According to HSE06 on r²SCAN geometries, an O atom (bonded to 1 Ga and 2 Zn; 3.15 Å from the defect) at interstitial H (charge -1; as a hydroxyl; nearest metals Ga at 2.3 Å, Ga at 2.5 Å, Ga at 2.6 Å, Zn at 3.1 Å and Zn at 3.1 Å) in gallium zinc oxide (amorphous, 1 Ga per 2 Zn) (remark: such values missed their lab check; a learned potential made the glass; metals trap two of the electrons, and in HSE06 such forms are almost never as stable as charge +1) has a C_Q(¹⁷O) of 4.82 MHz.
According to HSE06 on r²SCAN+rVV10 geometries, the (31-40)-oriented 180° domain wall in AlN with the wurtzite structure (IDB* structure, kink-kink separation 3.5 cells, kink-mediated wall motion using the existing kinks, ε_biax = +5% (⊥ polar axis)) (remark: not checked against measurements) has a wall energy of 211 mJ/m² and a domain-wall migration barrier per unit area of 80.9 mJ/m².
According to PBE0-D3(BJ), gaseous Zr(MeCp)Me3 has a shortest center-to-ligand Zr-C distance of 2.237 Å, a d_max(Zr-C), center to ligand of 2.524 Å, a q(Zr) of the central atom, IAO of 1.44 e and a Bader charge of the central Zr atom of 2.19 e.
According to r²SCAN, an O atom (bonded to 1 Ga and 3 Zn at 1.86 to 2.14 Å) in a-In–Ga–Zn–O with cation ratio In:Ga:Zn = 1:2:1 (defect-free, melt-quenched sample 1) (remark: such values missed their lab check; a learned potential made the glass) has a C_Q(¹⁷O) of -2.44 MHz and an EFG asymmetry parameter η of 0.51.
At the one-shot HSE06 on r²SCAN+rVV10 orbitals and geometries level, a free-standing (011) film of 8 cation layers cut from monoclinic (P21/c) HfO2 (with 3 × (O replaced by 2 F) on each face per 37 Å² cell) (remark: this method missed its lab check; the k-mesh can miss a band edge) shows an ionization energy from the bulk VBM averaged over both surfaces of 10.49 eV.
According to r²SCAN+rVV10, the reaction O-H* + HfCl4 → O-HfCl3* + HCl (first ligand exchange) on hydroxylated α-Al2O3(0001), with 5.1 terminal OH and 5.1 bridging OH per nm² (1.37 nm² cell) (remark: this method missed its lab check on barriers; a higher saddle may lie on the way) has a relative energy of the TS (separated reactants = 0) of -0.62 eV and a reverse activation energy relative to the adsorbed products of 0.21 eV.
At the rev-vdW-DF2 level, CH3NC adsorbed on Co/Si-terminated CoSi(100) shows a shortest adsorbate-to-substrate C–Co bond distance of 1.79 Å, a largest C-N bond length inside the adsorbate of 1.41 Å and a C–H bond distance in the adsorbate of 1.10 Å.
At the LAK + Boltzmann transport with a constant relaxation time level, Ta₂Se (P4/nmm) (geometry optimized at the r²SCAN level) (remark: the same calculation in r2SCAN missed its lab check on Hall coefficients for a constant mean free path; without dispersion, so weakly bound layers or chains may lie too far apart; the mean Hall coefficient's sign depends on the scattering that is assumed; so anisotropic that a polycrystal's value can lie far from the mean) shows a low-field ordinary Hall constant at 295 K for a field applied along the a direction (positive if hole-like) of 0.462 ×10⁻¹⁰ m³/C, a low-field ordinary Hall coeff. (295 K, B ∥ c, n-type negative) of 4.89 ×10⁻¹⁰ m³/C and an ordinary Hall effect (OHE) coefficient averaged over orientations at 295 K (weak field, negative for electrons) of 1.94 ×10⁻¹⁰ m³/C.
At the RPBE on r²SCAN+rVV10 geometries level, ferroelectric orthorhombic (Pca2_1) Hf₀.₅Zr₀.₅O₂(111) sandwiched between short-circuited Rh(111) electrodes (6 cation planes thick, ordered alloy, fcc Rh strained to fit the film, abrupt single-domain model, polarization counted from cubic fluorite, polarized from bottom to top, with one O vacancy in the outermost layer at the bottom interface, one per 45 Å², neutral cell) (remark: not checked against measurements) shows an uncorrected E_form per vacancy with μ set by O₂ at 0 K of 2.60 eV.
According to HSE06 on r²SCAN geometries, a Zn atom (bonded to 4 O; 3.92 Å from the defect) at an O vacancy (charge +2; the missing O was bonded to 1 In, 1 Ga and 2 Zn; nearest metals Zn at 1.7 Å, In at 2.3 Å, Ga at 2.5 Å, Zn at 3.1 Å and Zn at 3.3 Å) in a-In–Ga–Zn–O with cation ratio In:Ga:Zn = 1:1:2 (remark: such values missed their lab check; a learned potential made the glass; includes a lasting rearrangement of the glass) has a C_Q(⁶⁷Zn) of -14.7 MHz.
According to LAK on r²SCAN geometries, an In atom (bonded to 5 O and 1 H; to 5 O without the defect; 2.16 Å from the defect) at interstitial H (charge -1; as H on metal; nearest metals Zn at 1.7 Å, Zn at 1.8 Å, In at 2.2 Å, Zn at 2.5 Å and In at 3.2 Å) in InGaZnO₄ with an amorphous structure (remark: such values missed their lab check, which had only other elements; a learned potential made the glass; usually not the lowest form at this charge) has a quadrupole coupling constant C_Q of ¹¹⁵In of 225 MHz.
At the r²SCAN ΔSCF on r²SCAN+rVV10 geometries level, a surface N atom (bonded to 3 H and Si; donating an H bond to Cl, donating an H bond to N; 0.1 Å below the adsorbate-free surface's top heavy atom) beside reacted Cl2 (split into Cl (on Si) and Cl (with no bond to the surface)) on Si(100)-(2×1):H,NH₂ with one of each on every dimer and all NH₂ along the same edge of the row (at a coverage of 0.85/nm²) (remark: other products may be lower) shows a N 1s core-level binding energy (CLBE, from the surface's pre-adsorption vacuum level, aligned to one measured peak) of 404.54 eV.
At the r²SCAN level, Cl bound to the Al vacancy in AuAl₂ (Fm-3m) (4 Au and 6 Al around the chlorine atom) (remark: rough, from a coarse k-mesh) shows a V_rel of 8.5 Å3.
According to ωB97M-V//ωB97X-D3(BJ), the gas-phase dissociative ionization e⁻ + Ta(OEt)2 → Ta(OEt)⁺ + OEt + 2 e⁻ (remark: not checked against measurements; a ground state's spin is unsure; a structure keeps a stray imaginary mode) has a thermodynamic energy threshold E_thr at 0 K of 11.95 eV.
At the PBEsol on r²SCAN geometries level, Co_Ta in Ta₂C (P-3m1) (chemical potentials bounded by the elemental phases or spontaneous vacancy formation, competing compounds not considered) (remark: not checked against measurements) shows a solution energy of Co under Ta-rich conditions, relative to bulk Co of 2.52 eV and a solution energy of Co under C-rich conditions, relative to bulk Co of 1.52 eV.
At the r²SCAN level, F_O in amorphous In-Ga-Zn-O (In:Ga:Zn = 3:2:1) (charge -1, as a fluoride ion, with two electrons trapped near it, with F bonded to In at 2.10 Å, Zn at 2.17 Å, In at 2.48 Å) (remark: a learned potential made the glass; in a larger cell the conduction band may take its electrons) shows a highest harmonic frequency from a partial Hessian of the defect atoms only of 395 cm-1 and a Bader charge of that F of -0.80 e.